Simulation summary

compound & symmetry & theory & remark & highest-frequency Γ mode without LO–TO splitting [cm-1] \\
\hline
AuPd4 & Immm & PET-OMat-S (machine-learned potential) & without LO-TO splitting & 187 \\